| Crystal | Space group | System | Method | Remark | Result |
|---|---|---|---|---|---|
| LaY2Lu3O9 | Cm | - | PBE0 | - | computed minimum direct band gap 6.285 eV |
| Ru2LaGeSi | I4mm | - | PET-MAD-S 1.6 (machine-learned potential) | - | bulk elastic modulus 93 GPa |
| In5N3P2 | R3m | - | DFT-HSE06 | - | computed band-gap energy 0.0 eV |
| Zr3Si5C6Ge2 | P3m1 | - | r2SCAN-L | - | electronic density of states near the Fermi level (within about 0.4 eV) 0.225 states/eV per atom |
| C2N2O3 | Pnma | - | GW (G₀W₀@r2SCAN) | - | computed minimum direct band gap 6.430 eV |
| Cs4Au2PSb | Amm2 | - | DFT-PBEsol | - | average electron effective mass 0.44 m₀ |
| carbon disulfide | Cmce | (010) biaxial strain, ε = +3% | DSH | - | computed minimum direct band gap 6.138 eV |
| Zn2SnGeP4 | C2 | C2 order | DFT-HSE06 | - | mass per unit volume 4.330 g/cm³; mean NN distance 2.371 Å; cell parameter a 7.871 Å; lattice constant b 11.03 Å; c-axis length 12.46 Å; conventional unit-cell parameter β 108.4 ° |
| Mg2LaTaO6 | R-3 | - | r2SCAN+rVV10 | doubtful | reciprocal of the direction-averaged inverse hole effective mass 2.688 m₀ |
| CrRbCs2F6 | Fm-3m | - | HSEsol | - | Hill shear modulus 16.16 GPa; VRH Young's modulus 42.59 GPa; single-crystal elastic constant C11 81.15 GPa; single-crystal elastic constant C12 17.77 GPa; single-crystal elastic constant C44 9.93 GPa; maximum atom-resolved spin moment 2.561 μB |
| MoNb2Se4Te2 | P3m1 | under uniaxial strain of -1.5% in the [1-100] direction | rev-vdW-DF2 | - | electronic density of states near the Fermi level (within about 0.2 eV) 0.799 states/eV per atom; E(ε) − E(0) 1.968 meV atom⁻¹; longitudinal stress in uniaxial tension (+) or compression (−) -1.654 GPa |
| Al2In3Sb3As2 | Cm | (001) biaxial strain, ε = -1% | DFT-PBEsol | - | E(ε) − E(0) 1.633 meV atom⁻¹; average in-plane stress (tensile positive) -0.887 GPa |
| magnesium indium telluride | Ama2 | - | DFT-r2SCAN | - | formation energy -0.6 eV per atom |
| Zn4S2SeTe | Ama2 | - | DFT-HSE06 | - | volume per atom 23 A^3/atom |
| Ga4CO4 | Cmc21 | - | DFT-r2SCAN | doubtful | reciprocal of the direction-averaged inverse hole effective mass 0.844 m₀ |
| InSb4Se7 | P-3m1 | - | optPBE-vdW | without LO-TO splitting | highest phonon wavenumber at q = 0 (without LO–TO splitting) 194 cm⁻¹ |